Relaxed structures from a DFT study of Ta at the coincidence interface of Ir(111) with N-terminated TiN(111)

They can include metastable forms and reference structures, such as a clean host or a free molecule. Learned potentials proposed many of the starting structures, and made any amorphous part.

A periodic cell (Ir92N52TaTi39), relaxed in r2SCAN with the first 42 atoms held:
184
Lattice="10.8748 0 0 -5.4374 9.4178 0 0.0246 1.0838 21.7513" pbc="T T T"
Ti 7.55 0.943 17.796
Ti -0.409 1.743 17.827
Ti 2.505 2.425 17.762
Ti 5.468 3.04 17.786
Ti 0.479 4.67 17.812
Ti 3.389 5.272 17.8
Ti 1.255 7.512 17.805
Ti 4.16 8.182 17.803
Ti -3.866 8.955 17.81
Ti -0.899 9.644 17.826
Ti 8.428 3.881 17.874
Ti 6.262 5.952 17.871
Ti -1.74 6.808 17.893
N 5.825 1.366 18.747
N 0.884 2.955 18.691
N 3.794 3.553 18.684
N -2.586 10.158 18.69
N 8.801 2.199 18.814
N 6.695 4.219 18.769
N -1.159 5.136 18.775
N 1.765 5.807 18.752
N 4.616 6.474 18.802
N -3.465 7.292 18.777
N -0.461 7.974 18.8
N 5.375 9.483 18.754
N 2.506 8.688 18.97
Ir 9.23 3.09 20.644
Ir 5.172 5.687 20.643
Ir -1.414 7.909 20.645
Ir 1.109 3.146 20.675
Ir 3.842 3.274 20.67
Ir 6.533 3.368 20.664
Ir -0.319 5.431 20.665
Ir 2.393 5.567 20.666
Ir 1.184 7.924 20.712
Ir 3.858 7.929 20.713
Ir 6.763 7.881 20.669
Ir 2.51 10.25 20.707
Ir 5.287 10.157 20.667
Ir -2.848 10.258 20.674
Ir -0.138 10.369 20.663
Ir 7.953 5.562 20.823
Ir -0.232 1.314 1.112
Ir 2.491 1.347 1.103
Ir 7.889 1.324 1.103
Ir 5.185 1.375 1.108
Ir -1.599 3.649 1.147
Ir 1.108 3.666 1.112
Ir 3.824 3.712 1.11
Ir 6.523 3.725 1.149
Ir -0.202 6.032 1.114
Ir 2.484 6.034 1.14
Ir 5.218 6.081 1.106
Ir -4.26 8.406 1.111
Ir -1.56 8.419 1.117
Ir 3.864 8.398 1.132
Ir -2.895 6.071 1.153
Ir 1.123 8.415 1.151
Ir 1.125 0.569 3.332
Ir 3.834 0.573 3.345
Ir 6.562 0.563 3.317
Ir 9.282 0.555 3.322
Ir -0.241 2.911 3.336
Ir 2.478 2.92 3.341
Ir 5.207 2.918 3.347
Ir 7.922 2.909 3.334
Ir 1.135 5.268 3.335
Ir 3.861 5.279 3.34
Ir 6.577 5.268 3.34
Ir 2.497 7.621 3.325
Ir 5.221 7.628 3.315
Ir -1.59 5.262 3.361
Ir -2.95 7.624 3.352
Ir -0.224 7.63 3.358
Ir 6.556 2.115 5.529
Ir -1.575 6.85 5.543
Ir 3.843 6.852 5.536
Ir 1.131 2.141 5.57
Ir 3.843 2.147 5.562
Ir 9.278 2.13 5.566
Ir -0.218 4.489 5.562
Ir 2.503 4.503 5.551
Ir 5.223 4.486 5.573
Ir 7.933 4.478 5.571
Ir 1.134 6.85 5.562
Ir 6.57 6.834 5.555
Ir -2.963 9.205 5.569
Ir -0.251 9.207 5.564
Ir 2.478 9.202 5.559
Ir 5.198 9.197 5.556
Ir 7.889 1.338 7.764
Ir -0.256 1.355 7.781
Ir 2.448 1.395 7.819
Ir 5.157 1.379 7.775
Ir -1.563 3.686 7.782
Ir 3.886 3.723 7.767
Ir 1.198 3.771 7.79
Ir -2.945 6.025 7.762
Ir 5.2 6.011 7.789
Ir -0.218 6.083 7.785
Ir 2.53 6.112 7.773
Ir -4.352 8.395 7.776
Ir -1.645 8.421 7.789
Ir 1.098 8.45 7.778
Ir 3.853 8.421 7.762
Ir 6.565 3.68 7.878
Ir 6.386 0.716 9.928
Ir 8.192 2.694 9.942
Ir 0.011 2.961 9.949
Ir 2.759 3.154 9.946
Ir -1.547 5.226 9.939
Ir 1.277 5.417 9.926
Ir -3.047 7.533 9.921
Ir -0.294 7.709 9.934
Ir 2.482 7.89 9.928
Ir 3.633 0.616 9.975
Ta 6.662 5.127 10.011
Ir 5.097 7.452 9.953
Ir -4.577 9.853 9.952
N 3.745 3.613 11.679
N 4.679 6.49 11.704
N 5.443 9.439 11.736
N 5.916 1.393 11.765
N 8.755 2.148 11.784
N 0.774 2.864 11.807
N 6.655 4.39 11.847
N 1.661 5.748 11.843
N 2.564 8.66 11.765
N 2.976 0.662 11.857
N -1.309 5.079 11.917
N -3.313 7.21 11.892
N -0.381 7.914 11.904
Ti 4.237 1.91 12.626
Ti 7.1 2.653 12.719
Ti 2.076 4.031 12.69
Ti 4.935 4.828 12.747
Ti 2.951 6.969 12.707
Ti 1.273 1.154 12.764
Ti -0.881 3.354 12.77
Ti 0.009 6.215 12.784
Ti 5.859 7.738 12.754
Ti -2.04 8.404 12.791
Ti 0.905 9.139 12.77
Ti 3.785 9.896 12.784
Ti 7.927 5.564 12.906
N 7.534 0.942 14.074
N -0.425 1.685 14.08
N 2.507 2.408 14.059
N 5.433 3.109 14.057
N 8.355 3.843 14.124
N 0.412 4.577 14.113
N 3.355 5.3 14.06
N 6.265 6.032 14.122
N 1.278 7.469 14.101
N 4.198 8.193 14.063
N -3.766 8.921 14.106
N -0.826 9.642 14.098
N -1.672 6.752 14.16
Ti 3.775 3.604 15.237
Ti 5.858 1.4 15.257
Ti 8.75 2.154 15.293
Ti 0.804 2.896 15.264
Ti 6.685 4.318 15.319
Ti -1.257 5.071 15.345
Ti 1.735 5.792 15.271
Ti 4.628 6.537 15.288
Ti -3.372 7.257 15.333
Ti -0.395 7.934 15.324
Ti 2.531 8.672 15.29
Ti 5.405 9.435 15.289
Ti -2.504 10.136 15.26
N 1.244 1.209 16.447
N 4.182 1.908 16.436
N 2.107 4.1 16.439
N 7.11 2.626 16.488
N -0.837 3.378 16.487
N 5.02 4.809 16.468
N 7.941 5.544 16.532
N 0.021 6.283 16.497
N 2.932 7 16.499
N 5.832 7.729 16.499
N -2.093 8.446 16.486
N 0.849 9.161 16.497
N 3.756 9.89 16.506

A slab (Ir93N52TaTi39), relaxed in r2SCAN with the first 42 atoms held:
185
Lattice="10.8748 0 0 -5.4374 9.4178 0 0 0 32.82" pbc="T T F"
Ti 7.55 0.943 12.436
Ti 2.505 2.425 12.401
Ti 5.468 3.04 12.425
Ti 3.389 5.272 12.439
Ti 1.255 7.512 12.445
Ti 4.16 8.182 12.442
Ti -3.866 8.955 12.449
Ti 4.538 0.226 12.466
Ti -0.409 1.743 12.467
Ti 8.428 3.881 12.514
Ti 0.479 4.67 12.451
Ti 6.262 5.952 12.511
Ti -1.74 6.808 12.533
N 2.851 0.74 13.329
N 0.884 2.955 13.33
N 3.794 3.553 13.324
N 10.812 0.065 13.394
N 5.825 1.366 13.387
N 6.695 4.219 13.409
N -1.159 5.136 13.415
N 1.765 5.807 13.392
N 4.616 6.474 13.442
N -3.465 7.292 13.416
N -0.461 7.974 13.44
N 8.801 2.199 13.454
N 2.506 8.688 13.609
Ir -0.15 0.739 15.307
Ir 2.589 0.84 15.314
Ir 7.947 0.832 15.347
Ir 5.299 0.951 15.302
Ir -1.645 3.09 15.284
Ir 1.109 3.146 15.314
Ir 3.842 3.274 15.309
Ir 6.533 3.368 15.304
Ir -0.319 5.431 15.304
Ir 2.393 5.567 15.305
Ir 5.172 5.687 15.282
Ir -4.112 7.881 15.308
Ir -1.414 7.909 15.284
Ir 1.184 7.924 15.351
Ir 3.858 7.929 15.352
Ir -2.922 5.562 15.462
Ta 6.282 6.034 5.412
N 4.729 6.485 6.349
N 6.669 4.468 6.355
N -3.439 7.152 6.361
N 2.925 0.687 6.481
N 5.871 1.464 6.476
N 8.755 2.192 6.489
N 0.832 2.9 6.472
N 3.783 3.632 6.527
N -1.276 5.081 6.544
N 1.699 5.811 6.483
N -0.446 7.964 6.484
N 2.52 8.67 6.476
N 5.437 9.398 6.533
Ti 4.181 1.897 7.245
Ti 0.838 9.167 7.24
Ti 9.167 0.502 7.258
Ti 1.267 1.23 7.256
Ti 7.099 2.62 7.316
Ti -0.834 3.358 7.272
Ti 2.07 4.103 7.254
Ti 0.03 6.286 7.267
Ti 2.902 7.016 7.313
Ti -2.057 8.466 7.323
Ti 4.91 4.722 7.541
Ti 5.817 7.886 7.54
Ti -2.776 5.51 7.559
N 4.592 0.234 8.713
N 7.532 0.964 8.717
N 2.495 2.398 8.747
N 5.455 3.131 8.73
N 3.358 5.322 8.73
N 1.254 7.483 8.717
N 4.177 8.2 8.734
N -3.765 8.916 8.743
N -0.426 1.709 8.754
N 8.355 3.869 8.754
N 0.43 4.591 8.762
N 6.279 6.027 8.825
N -1.683 6.766 8.755
Ti 10.828 0.043 9.936
Ti 2.879 0.685 9.89
Ti 5.811 1.419 9.881
Ti 8.756 2.211 9.927
Ti 0.821 2.913 9.886
Ti 3.765 3.597 9.911
Ti 1.751 5.785 9.901
Ti -0.391 7.91 9.913
Ti 2.536 8.714 9.902
Ti 6.697 4.356 9.988
Ti -1.226 5.083 9.969
Ti 4.634 6.524 9.982
Ti -3.38 7.219 9.999
N 9.179 0.489 11.142
N 1.242 1.222 11.092
N 4.181 1.894 11.082
N 7.112 2.623 11.118
N -0.833 3.379 11.126
N 2.09 4.106 11.089
N 5.018 4.81 11.127
N 0.029 6.299 11.133
N 2.926 7.016 11.13
N 5.832 7.739 11.145
N -2.092 8.448 11.11
N 0.844 9.164 11.116
N -2.918 5.55 11.179
Ir 1.195 0.068 17.504
Ir 3.902 0.08 17.517
Ir 6.59 0.083 17.527
Ir 9.326 0.065 17.526
Ir -0.204 2.395 17.504
Ir 2.516 2.42 17.494
Ir 7.919 2.411 17.496
Ir 5.213 2.457 17.502
Ir -1.57 4.729 17.541
Ir 1.135 4.746 17.503
Ir 3.848 4.791 17.509
Ir 6.552 4.807 17.538
Ir -0.175 7.114 17.513
Ir 2.506 7.119 17.53
Ir -2.876 7.15 17.545
Ir 5.238 7.163 17.498
Ir 1.155 1.637 19.724
Ir 3.872 1.647 19.741
Ir 6.591 1.647 19.715
Ir 9.309 1.634 19.721
Ir -0.21 3.987 19.728
Ir 2.51 3.988 19.734
Ir 5.234 3.997 19.744
Ir 7.948 3.989 19.73
Ir -1.568 6.344 19.747
Ir 1.157 6.339 19.734
Ir 6.587 6.346 19.731
Ir 3.87 6.351 19.733
Ir -2.921 8.694 19.74
Ir -0.189 8.708 19.741
Ir 2.519 8.699 19.721
Ir 5.238 8.7 19.713
Ir -0.21 0.854 21.949
Ir -4.278 7.921 21.947
Ir 2.512 0.861 21.962
Ir 5.242 0.853 21.957
Ir 7.954 0.853 21.953
Ir -1.57 3.204 21.955
Ir 1.162 3.205 21.955
Ir 3.873 3.201 21.971
Ir 6.58 3.212 21.952
Ir -0.201 5.55 21.962
Ir -2.923 5.561 21.961
Ir 2.513 5.569 21.966
Ir 5.235 5.564 21.971
Ir -1.564 7.912 21.975
Ir 1.164 7.921 21.962
Ir 3.878 7.909 21.953
Ir 1.132 0.066 24.146
Ir 3.891 0.07 24.144
Ir 1.174 4.785 24.147
Ir -2.927 7.131 24.138
Ir -0.192 7.141 24.142
Ir 6.607 0.078 24.16
Ir 9.312 0.073 24.174
Ir -0.238 2.405 24.188
Ir 2.53 2.432 24.159
Ir 7.951 2.421 24.179
Ir 5.228 2.466 24.196
Ir -1.58 4.759 24.151
Ir 3.879 4.782 24.198
Ir 6.54 4.773 24.196
Ir 2.55 7.108 24.192
Ir 5.206 7.093 24.19
Ir 1.174 1.601 26.299
Ir 3.844 1.606 26.305
Ir 6.616 1.669 26.285
Ir 2.385 3.917 26.293
Ir -0.228 4.029 26.298
Ir 7.923 3.959 26.288
Ir -1.55 6.346 26.324
Ir 1.112 6.338 26.302
Ir 6.706 6.417 26.291
Ir -2.916 8.712 26.326
Ir -0.168 8.72 26.327
Ir 2.554 8.707 26.285
Ir 5.191 8.695 26.288

A slab (Ir93N52TaTi39), relaxed in r2SCAN with the first 42 atoms held:
185
Lattice="10.8748 0 0 -5.4374 9.4178 0 0 0 32.82" pbc="T T F"
Ti 7.55 0.943 12.436
Ti 2.505 2.425 12.401
Ti 5.468 3.04 12.425
Ti 3.389 5.272 12.439
Ti 1.255 7.512 12.445
Ti 4.16 8.182 12.442
Ti -3.866 8.955 12.449
Ti 4.538 0.226 12.466
Ti -0.409 1.743 12.467
Ti 8.428 3.881 12.514
Ti 0.479 4.67 12.451
Ti 6.262 5.952 12.511
Ti -1.74 6.808 12.533
N 2.851 0.74 13.329
N 0.884 2.955 13.33
N 3.794 3.553 13.324
N 10.812 0.065 13.394
N 5.825 1.366 13.387
N 6.695 4.219 13.409
N -1.159 5.136 13.415
N 1.765 5.807 13.392
N 4.616 6.474 13.442
N -3.465 7.292 13.416
N -0.461 7.974 13.44
N 8.801 2.199 13.454
N 2.506 8.688 13.609
Ir -0.15 0.739 15.307
Ir 2.589 0.84 15.314
Ir 7.947 0.832 15.347
Ir 5.299 0.951 15.302
Ir -1.645 3.09 15.284
Ir 1.109 3.146 15.314
Ir 3.842 3.274 15.309
Ir 6.533 3.368 15.304
Ir -0.319 5.431 15.304
Ir 2.393 5.567 15.305
Ir 5.172 5.687 15.282
Ir -4.112 7.881 15.308
Ir -1.414 7.909 15.284
Ir 1.184 7.924 15.351
Ir 3.858 7.929 15.352
Ir -2.922 5.562 15.462
N 2.925 0.716 6.503
N 5.857 1.443 6.509
N 8.78 2.174 6.516
N 0.831 2.898 6.504
N 3.767 3.619 6.5
N 6.696 4.344 6.517
N -1.258 5.071 6.519
N 1.671 5.795 6.51
N 4.605 6.518 6.513
N -3.348 7.238 6.518
N -0.422 7.961 6.517
N 2.508 8.69 6.512
N 5.434 9.414 6.511
Ti 1.253 1.207 7.238
Ti 4.18 1.926 7.234
Ti 2.092 4.101 7.235
Ti 5.02 4.828 7.249
Ti 2.932 7 7.25
Ti 9.198 0.483 7.251
Ti 7.103 2.653 7.256
Ti -0.841 3.379 7.255
Ti -2.929 5.551 7.268
Ti 0.001 6.269 7.261
Ti 5.859 7.729 7.258
Ti -2.092 8.445 7.256
Ti 0.834 9.168 7.251
N 4.594 0.233 8.786
N 7.529 0.962 8.791
N -0.42 1.693 8.786
N 2.508 2.411 8.777
N 5.444 3.137 8.788
N 8.366 3.869 8.807
N 0.41 4.591 8.793
N 3.35 5.306 8.782
N 6.28 6.03 8.806
N -1.682 6.755 8.811
N 1.252 7.483 8.793
N 4.181 8.206 8.791
N -3.766 8.923 8.793
Ti 10.839 0.026 9.909
Ti 2.919 0.706 9.873
Ti 5.849 1.399 9.902
Ti 8.75 2.167 9.927
Ti 0.82 2.911 9.877
Ti 3.782 3.621 9.864
Ti 6.695 4.334 9.919
Ti -1.253 5.077 9.928
Ti 1.712 5.805 9.905
Ti 4.616 6.544 9.922
Ti -3.357 7.245 9.925
Ti -0.402 7.939 9.932
Ti 2.511 8.686 9.913
N 9.194 0.479 11.138
N 1.239 1.211 11.084
N 4.181 1.914 11.078
N 7.115 2.635 11.123
N -0.84 3.385 11.118
N 2.102 4.109 11.079
N 5.026 4.822 11.108
N 0.013 6.288 11.129
N 2.932 7.006 11.136
N 5.837 7.729 11.126
N -2.101 8.445 11.119
N 0.84 9.166 11.138
N -2.93 5.551 11.16
Ir 1.196 0.066 17.502
Ir 3.901 0.079 17.516
Ir 6.591 0.081 17.529
Ir 9.327 0.066 17.531
Ir -0.205 2.393 17.506
Ir 2.514 2.42 17.494
Ir 7.921 2.409 17.501
Ir 5.217 2.454 17.502
Ir -1.571 4.728 17.542
Ir 1.133 4.743 17.502
Ir 3.851 4.79 17.514
Ir 6.554 4.807 17.536
Ir -2.876 7.148 17.547
Ir -0.174 7.113 17.512
Ir 2.509 7.12 17.531
Ir 5.239 7.164 17.498
Ir 1.154 1.633 19.727
Ir 3.873 1.644 19.736
Ir 6.593 1.643 19.721
Ir 9.309 1.631 19.732
Ir -0.213 3.986 19.73
Ir 2.512 3.987 19.723
Ir 5.234 3.996 19.735
Ir 7.951 3.989 19.737
Ir 1.158 6.338 19.728
Ir 3.873 6.349 19.725
Ir 6.591 6.346 19.732
Ir -2.918 8.693 19.743
Ir -0.189 8.707 19.745
Ir 2.519 8.7 19.727
Ir 5.241 8.701 19.719
Ir -1.566 6.343 19.751
Ir 1.176 3.21 21.927
Ir 6.57 3.219 21.939
Ir 3.88 7.894 21.939
Ir -0.207 0.85 21.96
Ir 2.513 0.862 21.963
Ir 5.243 0.855 21.964
Ir 7.952 0.85 21.963
Ir -1.569 3.205 21.967
Ir 3.876 3.205 21.955
Ir -0.197 5.547 21.963
Ir -2.925 5.558 21.971
Ir 2.52 5.565 21.95
Ir 5.233 5.561 21.96
Ir -4.28 7.918 21.956
Ir -1.562 7.911 21.982
Ir 1.169 7.917 21.968
Ir 1.181 4.778 24.14
Ir -0.184 7.13 24.149
Ir 1.152 0.065 24.152
Ir 3.886 0.079 24.151
Ir 6.594 0.068 24.153
Ir 9.316 0.059 24.216
Ir -0.23 2.406 24.188
Ir 2.532 2.438 24.153
Ir 7.942 2.43 24.219
Ir 5.231 2.474 24.204
Ir -1.567 4.773 24.158
Ir 3.878 4.779 24.198
Ir 6.539 4.767 24.216
Ir -2.929 7.128 24.151
Ir 2.559 7.103 24.199
Ir 5.202 7.09 24.209
Ir 1.157 1.606 26.343
Ir 3.848 1.626 26.312
Ir 6.582 1.579 26.311
Ir 2.401 3.924 26.294
Ir -0.228 4.004 26.344
Ir 7.984 4.026 26.312
Ir -1.526 6.344 26.333
Ir 1.135 6.327 26.31
Ir 6.72 6.42 26.306
Ir -2.904 8.727 26.336
Ir -0.192 8.704 26.329
Ir 2.463 8.715 26.311
Ir 5.281 8.71 26.312
Ta 9.301 1.629 26.41

A slab (Ir93N52TaTi39), relaxed in r2SCAN with the first 42 atoms held:
185
Lattice="10.8748 0 0 -5.4374 9.4178 0 0 0 32.82" pbc="T T F"
Ti 7.55 0.943 12.436
Ti 2.505 2.425 12.401
Ti 5.468 3.04 12.425
Ti 3.389 5.272 12.439
Ti 1.255 7.512 12.445
Ti 4.16 8.182 12.442
Ti -3.866 8.955 12.449
Ti 4.538 0.226 12.466
Ti -0.409 1.743 12.467
Ti 8.428 3.881 12.514
Ti 0.479 4.67 12.451
Ti 6.262 5.952 12.511
Ti -1.74 6.808 12.533
N 2.851 0.74 13.329
N 0.884 2.955 13.33
N 3.794 3.553 13.324
N 10.812 0.065 13.394
N 5.825 1.366 13.387
N 6.695 4.219 13.409
N -1.159 5.136 13.415
N 1.765 5.807 13.392
N 4.616 6.474 13.442
N -3.465 7.292 13.416
N -0.461 7.974 13.44
N 8.801 2.199 13.454
N 2.506 8.688 13.609
Ir -0.15 0.739 15.307
Ir 2.589 0.84 15.314
Ir 7.947 0.832 15.347
Ir 5.299 0.951 15.302
Ir -1.645 3.09 15.284
Ir 1.109 3.146 15.314
Ir 3.842 3.274 15.309
Ir 6.533 3.368 15.304
Ir -0.319 5.431 15.304
Ir 2.393 5.567 15.305
Ir 5.172 5.687 15.282
Ir -4.112 7.881 15.308
Ir -1.414 7.909 15.284
Ir 1.184 7.924 15.351
Ir 3.858 7.929 15.352
Ir -2.922 5.562 15.462
N 2.924 0.715 6.504
N 5.857 1.442 6.509
N 8.78 2.173 6.516
N 0.831 2.898 6.504
N 3.767 3.619 6.501
N 6.696 4.344 6.516
N -1.259 5.071 6.52
N 1.671 5.795 6.51
N 4.605 6.517 6.514
N -3.348 7.238 6.519
N -0.422 7.96 6.517
N 2.508 8.69 6.512
N 5.434 9.413 6.512
Ti 1.253 1.207 7.239
Ti 4.18 1.926 7.234
Ti 2.092 4.101 7.236
Ti 5.02 4.828 7.25
Ti 9.198 0.482 7.252
Ti 7.103 2.653 7.256
Ti -0.842 3.379 7.256
Ti -2.929 5.551 7.268
Ti 0 6.269 7.261
Ti 2.931 7 7.25
Ti 5.859 7.729 7.259
Ti -2.092 8.445 7.256
Ti 0.834 9.167 7.251
N 4.594 0.233 8.787
N 7.529 0.961 8.792
N -0.42 1.693 8.787
N 2.508 2.41 8.778
N 5.444 3.137 8.788
N 8.366 3.868 8.808
N 0.41 4.591 8.793
N 3.35 5.306 8.783
N 6.28 6.03 8.807
N -1.682 6.755 8.812
N 1.251 7.483 8.794
N 4.181 8.206 8.792
N -3.767 8.923 8.794
Ti 10.839 0.026 9.909
Ti 2.919 0.706 9.874
Ti 5.848 1.399 9.902
Ti 8.75 2.167 9.926
Ti 0.819 2.911 9.877
Ti 3.782 3.62 9.865
Ti 6.695 4.334 9.919
Ti -1.253 5.077 9.928
Ti 1.711 5.804 9.905
Ti 4.616 6.544 9.922
Ti -3.357 7.244 9.926
Ti -0.402 7.938 9.932
Ti 2.51 8.685 9.914
N 9.193 0.479 11.139
N 1.239 1.211 11.084
N 4.182 1.914 11.078
N 7.115 2.634 11.124
N -0.84 3.384 11.119
N 2.102 4.109 11.08
N 5.026 4.821 11.108
N 0.012 6.288 11.13
N 2.931 7.006 11.136
N 5.836 7.729 11.127
N -2.102 8.445 11.12
N 0.84 9.166 11.138
N -2.93 5.551 11.16
Ir 1.195 0.067 17.503
Ir 3.899 0.082 17.516
Ir 6.589 0.083 17.527
Ir 9.325 0.064 17.527
Ir -0.205 2.394 17.505
Ir 2.516 2.421 17.494
Ir 7.918 2.409 17.499
Ir 5.213 2.456 17.503
Ir -1.572 4.727 17.54
Ir 1.135 4.745 17.503
Ir 3.851 4.79 17.513
Ir 6.552 4.805 17.541
Ir -2.879 7.148 17.545
Ir -0.176 7.114 17.519
Ir 2.509 7.117 17.529
Ir 5.238 7.162 17.5
Ir 1.155 1.636 19.727
Ir 3.871 1.645 19.745
Ir 6.592 1.645 19.719
Ir 9.308 1.632 19.725
Ir -0.21 3.983 19.727
Ir 2.51 3.985 19.738
Ir 7.948 3.985 19.736
Ir -1.564 6.344 19.741
Ir 1.154 6.34 19.721
Ir 6.588 6.346 19.735
Ir 3.874 6.351 19.736
Ir -2.924 8.694 19.741
Ir -0.194 8.701 19.733
Ir 2.519 8.7 19.719
Ir 5.238 8.702 19.715
Ir 5.237 3.994 19.753
Ir 5.244 0.837 21.936
Ir -2.91 5.565 21.94
Ir 2.501 5.575 21.939
Ir -0.21 0.853 21.956
Ir 2.513 0.86 21.968
Ir 7.953 0.852 21.962
Ir -1.57 3.204 21.964
Ir 1.164 3.206 21.961
Ir 3.872 3.198 21.974
Ir 6.583 3.209 21.966
Ir -0.199 5.551 21.954
Ir 5.233 5.565 21.978
Ir -4.278 7.917 21.956
Ir -1.56 7.908 21.966
Ir 1.16 7.919 21.957
Ir 3.876 7.905 21.954
Ir 3.888 0.067 24.148
Ir 1.182 4.788 24.146
Ir -2.922 7.131 24.141
Ir 1.139 0.064 24.165
Ir 6.608 0.081 24.17
Ir 9.31 0.072 24.184
Ir -0.234 2.409 24.203
Ir 2.518 2.423 24.165
Ir 7.969 2.41 24.227
Ir 5.232 2.454 24.206
Ir -1.57 4.758 24.152
Ir 3.874 4.803 24.248
Ir 6.555 4.776 24.205
Ir -0.197 7.142 24.156
Ir 2.543 7.109 24.174
Ir 5.209 7.112 24.191
Ir 1.173 1.605 26.317
Ir 3.837 1.625 26.347
Ir 6.56 1.663 26.318
Ir 2.443 3.928 26.309
Ir -0.207 4.029 26.317
Ir 7.943 4 26.315
Ir -1.556 6.338 26.332
Ir 1.121 6.341 26.305
Ir 6.665 6.382 26.323
Ir 2.568 8.645 26.292
Ir -2.924 8.703 26.342
Ir -0.175 8.719 26.332
Ir 5.194 8.682 26.299
Ta 5.189 4.028 26.367

A slab (Ir93N52TaTi39), relaxed in r2SCAN with the first 42 atoms held:
185
Lattice="10.8748 0 0 -5.4374 9.4178 0 0 0 32.82" pbc="T T F"
Ti 7.55 0.943 12.436
Ti 2.505 2.425 12.401
Ti 5.468 3.04 12.425
Ti 3.389 5.272 12.439
Ti 1.255 7.512 12.445
Ti 4.16 8.182 12.442
Ti -3.866 8.955 12.449
Ti 4.538 0.226 12.466
Ti -0.409 1.743 12.467
Ti 8.428 3.881 12.514
Ti 0.479 4.67 12.451
Ti 6.262 5.952 12.511
Ti -1.74 6.808 12.533
N 2.851 0.74 13.329
N 0.884 2.955 13.33
N 3.794 3.553 13.324
N 10.812 0.065 13.394
N 5.825 1.366 13.387
N 6.695 4.219 13.409
N -1.159 5.136 13.415
N 1.765 5.807 13.392
N 4.616 6.474 13.442
N -3.465 7.292 13.416
N -0.461 7.974 13.44
N 8.801 2.199 13.454
N 2.506 8.688 13.609
Ir -0.15 0.739 15.307
Ir 2.589 0.84 15.314
Ir 7.947 0.832 15.347
Ir 5.299 0.951 15.302
Ir -1.645 3.09 15.284
Ir 1.109 3.146 15.314
Ir 3.842 3.274 15.309
Ir 6.533 3.368 15.304
Ir -0.319 5.431 15.304
Ir 2.393 5.567 15.305
Ir 5.172 5.687 15.282
Ir -4.112 7.881 15.308
Ir -1.414 7.909 15.284
Ir 1.184 7.924 15.351
Ir 3.858 7.929 15.352
Ir -2.922 5.562 15.462
Ta 5.451 3.139 5.406
N 5.833 1.571 6.346
N 3.899 3.59 6.345
N 6.606 4.258 6.357
N 2.942 0.728 6.528
N 8.767 2.184 6.537
N 0.863 2.917 6.479
N -1.278 5.075 6.487
N 1.688 5.774 6.477
N 4.611 6.503 6.534
N -3.345 7.21 6.493
N -0.405 7.981 6.484
N 2.486 8.708 6.481
N -5.436 9.417 6.476
Ti 0.01 6.27 7.249
Ti 9.209 0.464 7.263
Ti 1.232 1.21 7.256
Ti -0.814 3.396 7.265
Ti 2.067 4.112 7.298
Ti -2.89 5.575 7.329
Ti 2.905 7.02 7.255
Ti 5.877 7.756 7.274
Ti -2.084 8.412 7.267
Ti 0.838 9.134 7.318
Ti 4.073 1.812 7.523
Ti 4.993 4.993 7.535
Ti 7.26 2.613 7.552
N 4.609 0.232 8.729
N 7.52 0.961 8.737
N 2.518 2.426 8.724
N 8.367 3.875 8.747
N 0.422 4.591 8.72
N 3.354 5.305 8.731
N -1.687 6.758 8.736
N 1.26 7.487 8.715
N -0.401 1.692 8.753
N 5.451 3.134 8.81
N 6.282 6.021 8.753
N 4.176 8.224 8.758
N -3.779 8.913 8.762
Ti 10.839 0.026 9.912
Ti 2.908 0.682 9.914
Ti 0.87 2.89 9.878
Ti 3.812 3.612 9.941
Ti -1.243 5.044 9.918
Ti 1.723 5.837 9.894
Ti 4.598 6.561 9.947
Ti -3.392 7.22 9.933
Ti -0.442 7.96 9.916
Ti 2.507 8.734 9.91
Ti 5.85 1.429 9.96
Ti 8.787 2.17 9.965
Ti 6.691 4.309 9.988
N 9.202 0.471 11.148
N 1.23 1.21 11.091
N 4.172 1.905 11.095
N 7.13 2.63 11.146
N -0.823 3.394 11.121
N 2.099 4.117 11.072
N 5.025 4.832 11.127
N 0.021 6.288 11.108
N 2.923 7.02 11.137
N 5.833 7.739 11.136
N -2.104 8.427 11.122
N 0.838 9.155 11.133
N -2.917 5.553 11.154
Ir 1.194 0.067 17.502
Ir 3.901 0.079 17.517
Ir 6.59 0.083 17.527
Ir 9.325 0.063 17.525
Ir -0.204 2.393 17.504
Ir 2.516 2.42 17.495
Ir 7.919 2.409 17.496
Ir 5.212 2.456 17.502
Ir -1.572 4.727 17.541
Ir 1.133 4.745 17.503
Ir 3.848 4.791 17.509
Ir 6.552 4.806 17.537
Ir -2.876 7.149 17.544
Ir -0.175 7.114 17.512
Ir 2.506 7.117 17.531
Ir 5.237 7.162 17.498
Ir 1.155 1.637 19.724
Ir 3.872 1.646 19.741
Ir 6.59 1.646 19.715
Ir 9.308 1.632 19.721
Ir -0.211 3.986 19.727
Ir 2.509 3.988 19.734
Ir 5.233 3.997 19.743
Ir 7.947 3.989 19.731
Ir -1.569 6.343 19.747
Ir 1.157 6.338 19.733
Ir 6.587 6.345 19.73
Ir 3.87 6.35 19.733
Ir -2.921 8.693 19.74
Ir -0.19 8.708 19.74
Ir 2.518 8.699 19.721
Ir 5.238 8.7 19.714
Ir -0.211 0.853 21.949
Ir -4.279 7.921 21.946
Ir 2.51 0.861 21.962
Ir 5.241 0.852 21.957
Ir 7.954 0.852 21.953
Ir -1.57 3.203 21.955
Ir 1.162 3.205 21.954
Ir 3.873 3.2 21.97
Ir 6.579 3.211 21.952
Ir -0.201 5.549 21.961
Ir -2.923 5.56 21.961
Ir 2.512 5.569 21.966
Ir 5.234 5.563 21.97
Ir -1.565 7.911 21.975
Ir 1.163 7.92 21.962
Ir 3.877 7.908 21.952
Ir 1.131 0.066 24.145
Ir 3.89 0.069 24.144
Ir 1.173 4.785 24.146
Ir -2.928 7.131 24.137
Ir -0.193 7.141 24.142
Ir 6.606 0.077 24.159
Ir 9.311 0.073 24.174
Ir -0.239 2.404 24.187
Ir 2.53 2.431 24.158
Ir 7.951 2.421 24.178
Ir 5.227 2.466 24.196
Ir -1.581 4.758 24.151
Ir 3.878 4.781 24.198
Ir 6.539 4.772 24.196
Ir 2.549 7.107 24.192
Ir 5.205 7.093 24.189
Ir 1.173 1.601 26.298
Ir 3.843 1.605 26.304
Ir 6.616 1.668 26.285
Ir 2.384 3.917 26.293
Ir -0.228 4.028 26.298
Ir 7.921 3.959 26.288
Ir -1.551 6.345 26.323
Ir 1.111 6.337 26.302
Ir 6.705 6.417 26.291
Ir -2.916 8.711 26.326
Ir -0.169 8.72 26.326
Ir 2.553 8.707 26.284
Ir 5.19 8.694 26.288
